Simulation summary

compound; space group; case; functional; remark; result
Ru(10-10) with 1.1 F/nm² on the terrace; -; etch step *RuO3 + *F → RuO3F(g) (the Ru is an adatom, and takes F from the terrace), lateral cell area of 0.92 nm²; RPBE//r²SCAN+rVV10; "not checked against measurements; its electronic state is in doubt; r2SCAN+rVV10's magnetism here may be an artefact; the open-shell product is less sure"; effective activation energy E_a,eff (largest uphill climb from any state to a later one, desorption included) 5.42 eV
amorphous indium gallium zinc oxide with an atomic ratio of In:Ga:Zn = 5:1:6; -; "O atom (bonded to 4 In; 3.85 Å from the defect) at an O vacancy holding one H (charge -1; as H on metal; the missing O was bonded to 2 In and 2 Zn; nearest metals Zn at 1.8 Å, In at 1.9 Å, In at 1.9 Å, Zn at 2.5 Å and Zn at 3.1 Å)"; DFT (r2SCAN); "such values missed their lab check; a learned potential made the glass; the structure isn't a minimum in HSE06; metals trap two of the electrons, and in HSE06 such forms are almost never as stable as charge +1"; "¹⁷O quadrupole coupling constant (C_Q) -1.80 MHz; EFG asymmetry parameter η 0.45"
reaction Mo((CH3)3CN)2(N(CH3)2)2* → Mo((CH3)3CN)(N(CH3)2)2* + (CH3)3CN* on Mo(321) precovered with 9.0 NH per nm²; -; simulation cell of 1.67 nm² in the surface plane; optB88-vdW//rev-vdW-DF2; "the same calculation in rev-vdW-DF2 missed its lab check on clean surfaces' barriers; the layer rearranges into a higher form than its reference, and a lower one may exist; it may split as it lands; the barrier may be far too high, as the path may not begin at the reactant's lowest pose; the search may have missed a lower arrangement of the layer; DFT didn't follow the whole path"; E_a from the adsorbed reactant 2.56 eV
bare Ta(110); -; ordered monolayer of the sulfonic acid C10H5F17O3S (R-SO3H → RSO3* + ½ H2, R = 1H,1H,2H,2H-perfluorodecyl), 2.61 molecules per nm², 1 per cell; rev-vdW-DF2; -; "number of gauche defects in the tails 0 per cell; mean molecule–substrate bond count 3 per molecule; average length of the bonds between the molecule's oxygen and surface tantalum 2.24 Å"
the reaction HCOOH* → HCOO* + H* on Rh(111) precovered with 1.9 (MeCp) per nm²; -; 1.57 nm² cell; RPBE//rev-vdW-DF2; -; reverse activation barrier from the separately adsorbed products 0.79 eV
the aqueous cleavage of the Si-O bond of Si(OSiH3)(OH)2-OSiH3 (a cluster model of SiO2) by H3PO4; -; 1 further explicit water, etchant at 1 mol/L, associative path; ωB97M-V/SMD//B3LYP-D4; this method missed its lab check; Gibbs free energy of the product complex relative to the separated reactants at 25 °C 27.9 kJ/mol
aqueous Hf(OH)3-OHf(OH)3 + H3PO4 reaction (Hf–O cleavage, HfO2 cluster model); -; 1 more explicit water molecule(s), etchant 1 M, mechanism in which the metal first takes up the new group; ωB97M-V/SMD//B3LYP-D4; "this method missed its lab check; includes the metal's uptake of water; the metal may hold too few waters; forms with a further bridge, which can be much lower, were left out"; "electronic complexation energy (reactant complex minus separated reactants) -122.1 kJ/mol; relative electronic energy of TS1 (Hf–O bond forming, separated reactants = 0) -122.1 kJ/mol; electronic energy ΔE of intermediate 1 (bond unbroken, new ligand other than H₂O on the metal centre) with respect to the free reactants -182.7 kJ/mol; second-step (H transfer) transition-state electronic energy relative to the reactants at infinite separation -152.1 kJ/mol; ΔE_elec (separated reactants → Int2, bond intact, new metal-bound group other than H2O) -176.0 kJ/mol; electronic energy at the third saddle point (forming Hf···O bond) with the separated reactants taken as zero -159.2 kJ/mol"
HfO2(001) (monoclinic, aminated, 3.8 bridging NH2 + 3.8 bridging OH per nm²); -; "N atom (in C8H25N4Sn; bonded to 2 C and Sn; one of 2 alike) of reacted Sn(NMe2)4 (turned into C8H25N4Sn (with H from the slab, on Hf and N)), θ = 0.95 nm⁻²"; HSE06 ΔSCF on r²SCAN+rVV10 geometries; "not checked against measurements; the surface is metastable, as it has a lower form; other products may be lower"; shift in N 1s binding energy from that of N bonded to 2 C and Sn in tetrakis(dimethylamido)tin(IV) vapour -1.33 eV
Ti (titanium); #194; free-standing (0001) slab, 1.86 nm thick,, 8-atomic-layer film with current flowing along [1-100] at 300 K; PBEsol on rescaled r²SCAN geometries; "not checked against measurements; functionals differ widely on its moments"; "width-normalised Sharvin conductance G_Sh/W 19.5 G₀/nm; ballistic conductance per unit area 0.825 ×10¹⁵ S/m²; area-normalized ballistic conductance relative to bulk 1.31; (σ/τ)/(σ/τ)_bulk at equal constant τ 1.03; ratio of majority-spin to total ballistic conductance 50 %"
(010)-oriented β-Ga2O3 with a hydroxylated surface (terminal OH: 5.8 × 10¹⁴ cm⁻², bridging OH: 5.8 × 10¹⁴ cm⁻²); -; reacted atomic O (turned into HO2 (with OH from the slab, on Ga)), θ = 0.73 nm⁻²; r²SCAN on r²SCAN+rVV10 geometries; other products may be lower; change in the vacuum energy level from the adsorbate-free to the adsorbate-covered surface 0.00 eV
amorphous In-Ga-Zn oxide (In:Ga:Zn = 3:2:1); -; "O atom (of a hydroxyl; neighbours Ga at 2.04 Å (which has 5 O), In at 2.23 Å (6 O), In at 2.32 Å (6 O); H at 0.969 Å; 0.97 Å from the defect) at interstitial H (charge -1; as a hydroxyl; nearest metals Ga at 2.5 Å, In at 2.7 Å, In at 2.9 Å, In at 2.9 Å and In at 3.0 Å)"; LAK on r²SCAN geometries; "such values missed their lab check; a learned potential made the glass; it may ionize in a larger cell; metals trap two of the electrons, and in HSE06 such forms are almost never as stable as charge +1; includes a lasting rearrangement of the glass"; "¹⁷O quadrupole coupling constant (C_Q) -7.04 MHz; EFG asymmetry parameter η 0.50"
amorphous Si36O75H6 cell representing SiO2 with one OH per six silicon atoms; -; reaction Si-OH + H2S → Si-SH + H2O of one molecule with one Si-OH bond, at one 1.62 Å bond picked for a low product, with the attacked Si bonded to 4 O, and the leaving O to 1 H and 1 Si at an angle of 118° to the bond, with the molecule beside it, before it reacts; r²SCAN+rVV10; the glass is a bond-switching model; "distance between the attacked Si and the leaving O 1.61 Å; r(Si_attacked–S_molecule) 4.70 Å; interatomic distance between the reacting molecule's S and the migrating H 1.35 Å; distance between the leaving O and the transferred H 3.03 Å"
slab of Ge(110) whose top-layer atoms are each capped with one H; -; etch step (*Ge)(*GeH)2Ge(OH) + H2O(g) → (*GeH)2Ge(OH)2 + *GeH (H2O breaking the Ge-Ge back bond), periodic slab with a lateral area of 1.36 nm²; r²SCAN+rVV10; its k-points omit Γ, so the gap may be too wide; "slab HOMO energy vs. vacuum before the reaction step -5.12 eV; E_LUMO (slab, before reaction, vs. vacuum) -3.00 eV"
H_i in a-SnO2; -; -; hybrid DFT (HSE06); "a learned potential made the glass; not checked against measurements; the RPA puts such levels lower in energy"; width (standard deviation) of the distribution of (+1/-1) transition levels over sites (charge -1 limited to the hydride form) 0.28 eV
amorphous Ga-Zn oxide (Ga:Zn = 2:1); -; "O atom (bonded to 2 Ga and 1 Zn; 3.58 Å from the defect) at an O vacancy (charge 0; the missing O was bonded to 3 Ga; nearest metals Ga at 1.5 Å, Ga at 1.9 Å, Ga at 2.2 Å, Ga at 3.1 Å and Zn at 3.4 Å)"; HSE06 on r²SCAN geometries; "such values missed their lab check; a learned potential made the glass; includes a lasting rearrangement of the glass"; ¹⁷O quadrupole coupling constant (C_Q) 5.56 MHz
TaN (tantalum nitride); #189; phosphorus trapped by the nitrogen vacancy, P with 5 Ta and 2 N neighbors; DFT (r2SCAN); rough, from a coarse k-mesh; defect relaxation volume 11.6 Å³